First-principles data

| formula | system | functional | remark | result |
|---|---|---|---|---|
| amorphous In-Ga-Zn-O (In:Ga:Zn = 3:2:1) | Zn atom (neighbours O at 1.97, 2.04, 2.09 and 2.25 Å; H at 1.73 Å; nearest metal Zn at 3.16 Å; 1.73 Å from the defect) at interstitial H (charge -1; as H on metal; nearest metals Zn at 1.7 Å, In at 2.0 Å, Ga at 3.0 Å, In at 3.3 Å and Zn at 3.4 Å) | r²SCAN | such values missed their lab check; a learned potential made the glass; usually not the lowest form at this charge; includes a lasting rearrangement of the glass; the sign means little, as η is near 1 | ⁶⁷Zn NQCC (C_Q) 7.1 MHz; EFG tensor asymmetry 0.97 |
| amorphous In-Ga-Zn-O (In:Ga:Zn = 5:1:6) | Zn atom (bonded to 3 O at 1.88 to 1.89 Å), melt-quench model no. 5, without defects | HSE06 on r2SCAN geometries | such values missed their lab check; a learned potential made the glass | ⁶⁷Zn NQCC (C_Q) 58.4 MHz |
| amorphous ternary oxide containing indium and zinc in a mole ratio of 2 to 1 | Zn atom (bonded to 4 O at 1.89 to 2.01 Å), melt-quench model no. 5, without defects | HSE06 on r2SCAN geometries | such values missed their lab check; a learned potential made the glass | ⁶⁷Zn NQCC (C_Q) 22.0 MHz |
| amorphous In-Ga-Zn-O (In:Ga:Zn = 1:3:6) | Zn atom (bonded to 4 O; 3.52 Å from the defect) at an O vacancy (charge +2; the missing O was bonded to 1 Ga and 3 Zn; nearest metals Zn at 2.0 Å, Zn at 2.1 Å, Zn at 2.1 Å, Ga at 2.5 Å and Zn at 3.2 Å) | HSE06 on r2SCAN geometries | such values missed their lab check; a learned potential made the glass | ⁶⁷Zn NQCC (C_Q) 17.9 MHz |